First-principles data

compound & symmetry & theory & mean distance d_avg of the 4 nearest atoms from the C site [angstrom] \\
\hline
carbon dioxide & C2 & DFT (PBEsol) & 1.394 \\